Computed values

## MoWV2 (space group P4/mmm, No. 123)
r2SCAN results
mean Bader charge on vanadium atoms: 0.69 e
mean Bader charge on tungsten atoms: -0.86 e
mean Bader charge on molybdenum atoms: -0.52 e

## MoPd5Au2 (space group I4/mmm)
r2SCAN results
mean Bader charge on molybdenum atoms: 1.08 e
mean Bader charge on palladium atoms: -0.16 e
mean Bader charge on gold atoms: -0.14 e

## Ga3Pt4PdBa2 (space group P-4m2, No. 115)
r2SCAN results
mean Bader charge on barium atoms: 1.31 e
mean Bader charge on palladium atoms: -0.25 e
mean Bader charge on platinum atoms: -0.99 e
mean Bader charge on gallium atoms: 0.52 e

## AlZnPd2Sc4 (space group R-3m, No. 166)
r2SCAN results
mean Bader charge on scandium atoms: 1.52 e
mean Bader charge on palladium atoms: -1.95 e
mean Bader charge on zinc atoms: -1.25 e
mean Bader charge on aluminum atoms: -0.91 e

## Pt2Ca2Sr3 (space group C2/m, No. 12)
r2SCAN results
mean Bader charge on strontium atoms: 1.07 e
mean Bader charge on calcium atoms: 1.01 e
mean Bader charge on platinum atoms: -2.61 e

## ZnPt3Mg2 (space group Cmmm, No. 65)
r2SCAN results
mean Bader charge on magnesium atoms: 1.63 e
mean Bader charge on platinum atoms: -1.29 e
mean Bader charge on zinc atoms: 0.61 e

## ScPd12Sn3 (space group P4/mmm)
r2SCAN results
mean Bader charge on scandium atoms: 1.67 e
mean Bader charge on palladium atoms: -0.36 e
mean Bader charge on tin atoms: 0.88 e

## OsGaLi4O6 (space group C2, No. 5)
r2SCAN results
mean Bader charge on lithium atoms: 0.90 e
mean Bader charge on gallium atoms: 1.96 e
mean Bader charge on osmium atoms: 2.28 e
mean Bader charge on oxygen atoms: -1.31 e

## Ga2ZnAg4Mg2 (space group C2/m, No. 12)
r2SCAN results
mean Bader charge on magnesium atoms: 1.56 e
mean Bader charge on silver atoms: -0.69 e
mean Bader charge on zinc atoms: 0.24 e
mean Bader charge on gallium atoms: -0.30 e

## Cs2ZrGe2O7 (space group C2/c)
r2SCAN results
mean Bader charge on cesium atoms: 0.86 e
mean Bader charge on zirconium atoms: 2.76 e
mean Bader charge on germanium atoms: 2.47 e
mean Bader charge on oxygen atoms: -1.35 e

## TaPa3Na4N8 (space group R-3m, No. 166)
r2SCAN results
mean Bader charge on sodium atoms: 0.84 e
mean Bader charge on protactinium atoms: 2.50 e
mean Bader charge on tantalum atoms: 2.55 e
mean Bader charge on nitrogen atoms: -1.68 e

## Cs2NaCoF6 (space group C2/m)
r²SCAN+U results
mean Bader charge on cesium atoms: 0.92 e
mean Bader charge on sodium atoms: 0.90 e
mean Bader charge on cobalt atoms: 1.97 e
mean Bader charge on fluorine atoms: -0.79 e

## C6H15N3OP2 (space group P-3)
r²SCAN+rVV10 results
mean Bader charge on carbon atoms: 0.00 e
mean Bader charge on hydrogen atoms: 0.04 e
mean Bader charge on phosphorus atoms: 2.65 e
mean Bader charge on oxygen atoms: -1.53 e
mean Bader charge on nitrogen atoms: -1.47 e

## NpCr2Tl3Se6 (space group C2/m, No. 12)
r²SCAN+rVV10 results
mean Bader charge on thallium atoms: 0.53 e
mean Bader charge on chromium atoms: 1.24 e
mean Bader charge on neptunium atoms: 1.79 e
mean Bader charge on selenium atoms: -0.98 e

## Ca2YMg6 (space group P6/mmm)
r2SCAN results
mean Bader charge on calcium atoms: 1.20 e
mean Bader charge on yttrium atoms: 1.08 e

## Rh3Zr2Si (space group R-3m, No. 166)
r2SCAN results
mean Bader charge on zirconium atoms: 1.57 e
mean Bader charge on rhodium atoms: -1.12 e
mean Bader charge on silicon atoms: 0.21 e

## InK3As2 (space group Ibam, No. 72)
r²SCAN+rVV10 results
mean Bader charge on potassium atoms: 0.75 e
mean Bader charge on indium atoms: 0.63 e
mean Bader charge on arsenic atoms: -1.44 e

## Pt14PdAs (space group Amm2, No. 38)
r2SCAN results
mean Bader charge on palladium atoms: 0.13 e
mean Bader charge on platinum atoms: -0.04 e
mean Bader charge on arsenic atoms: 0.47 e

## Zn13Cu (space group C2/m, No. 12)
r2SCAN results
mean Bader charge on copper atoms: -0.26 e
mean Bader charge on zinc atoms: 0.02 e

## Zn5TaZr4 (space group P4/mmm, No. 123)
r2SCAN results
mean Bader charge on zirconium atoms: 1.13 e
mean Bader charge on tantalum atoms: 0.48 e
mean Bader charge on zinc atoms: -1.00 e

## Pd2Pt2Cu5 (space group P-1)
r2SCAN results
mean Bader charge on palladium atoms: -0.17 e
mean Bader charge on platinum atoms: -0.53 e
mean Bader charge on copper atoms: 0.28 e

## PbSO3 (lead sulphite) (space group P2_1/m, No. 11)
r2SCAN results
mean Bader charge on lead atoms: 1.52 e
mean Bader charge on sulfur atoms: 2.59 e
mean Bader charge on oxygen atoms: -1.37 e

## Bi2Sr2O5 (space group Ima2, No. 46)
r2SCAN results
mean Bader charge on strontium atoms: 1.60 e
mean Bader charge on bismuth atoms: 1.74 e
mean Bader charge on oxygen atoms: -1.34 e

## CaRuIrP2 (space group I-4m2)
r2SCAN results
mean Bader charge on calcium atoms: 1.40 e
mean Bader charge on ruthenium atoms: -0.14 e
mean Bader charge on iridium atoms: -0.62 e
mean Bader charge on phosphorus atoms: -0.32 e

## PdCuAsS2 (space group Cmc2_1, No. 36)
r2SCAN results
mean Bader charge on copper atoms: 0.60 e
mean Bader charge on palladium atoms: 0.20 e
mean Bader charge on arsenic atoms: 0.43 e
mean Bader charge on sulfur atoms: -0.61 e

## NaBiSnS3 (space group P21/m)
r²SCAN+rVV10 results
mean Bader charge on sodium atoms: 0.86 e
mean Bader charge on bismuth atoms: 1.33 e
mean Bader charge on tin atoms: 0.98 e
mean Bader charge on sulfur atoms: -1.06 e

## Ag5MgY2 (space group I4/mmm, No. 139)
r2SCAN results
mean Bader charge on yttrium atoms: 1.61 e
mean Bader charge on magnesium atoms: 1.51 e
mean Bader charge on silver atoms: -0.95 e

## Rh4BeSi2 (space group P4/mmm)
r2SCAN results
mean Bader charge on rhodium atoms: -0.91 e
mean Bader charge on beryllium atoms: 1.59 e
mean Bader charge on silicon atoms: 1.04 e

## PtIr9W2 (space group P4/mmm, No. 123)
r2SCAN results
mean Bader charge on tungsten atoms: 1.38 e
mean Bader charge on iridium atoms: -0.28 e
mean Bader charge on platinum atoms: -0.21 e

## Ni2SrSi2 (space group Cmcm, No. 63)
r2SCAN results
mean Bader charge on strontium atoms: 1.41 e
mean Bader charge on nickel atoms: -0.67 e
mean Bader charge on silicon atoms: -0.03 e

## NpCuLiO4 (space group Imma, No. 74)
r²SCAN+U results
mean Bader charge on lithium atoms: 0.91 e
mean Bader charge on copper atoms: 0.77 e
mean Bader charge on neptunium atoms: 2.76 e
mean Bader charge on oxygen atoms: -1.11 e

## GaZnRh2Sr2 (space group Ibam, No. 72)
r2SCAN results
mean Bader charge on strontium atoms: 1.27 e
mean Bader charge on rhodium atoms: -1.46 e
mean Bader charge on zinc atoms: 0.10 e
mean Bader charge on gallium atoms: 0.28 e